[r2SCAN+rVV10] HNMe2 adsorbed on chlorinated monoclinic HfO2(-111), with 2.3 terminal Cl and 6.9 bridging Cl per nm², non-dissociative adsorption, θ = 0.76 nm⁻²: shortest non-bonded adsorbate N to surface Hf distance = 3.56 Å